formula; system; theory; remark; result
amorphous SiO2 with 4.1 OH per nm²; etch step (*O)3Si(OH) + HF(g) + HF(g) → (*O)3SiF + HF(g) + H2O(g) (HF replacing OH, with a second HF as the proton's relay), at a site where one Si atom starts bonded to O at 1.59, O at 1.61, O at 1.64, O at 1.65 Å, 1.45 nm² cell; transition-state theory on ωB97M-V//r2SCAN+rVV10; "r2SCAN+rVV10 missed its lab check on barriers; one patch of a glass that a learned potential made; one site of one small amorphous model; the surface is metastable, as it has a lower form"; "log10 of the rate constant (s⁻¹) from the adsorbed state at 25 °C -8.6; log10 of the rate constant (s⁻¹) from the adsorbed state at 250 °C 0.2; log10 of the rate constant (s⁻¹) from the adsorbed state at 600 °C 4.9"
β-Si3N4(0001) with 6.0 NH2 and 6.0 NH per nm²; reaction N-H* + HfI4 → N-HfI3* + HI (first ligand exchange), 1.50 nm² cell; transition-state theory on HSE06-D3(BJ)//r2SCAN+rVV10; "r2SCAN+rVV10 missed its lab check on barriers; a lower path may exist; the products lie above the transition state"; "log10 of the rate constant in s⁻¹ from the adsorbed state at 100 °C 6.3; log10 of the rate constant in s⁻¹ from the adsorbed state at 200 °C 7.6; log10 of the rate constant in s⁻¹ from the adsorbed state at 300 °C 8.4; log10 of the rate constant in s⁻¹ from the adsorbed state at 400 °C 9.0"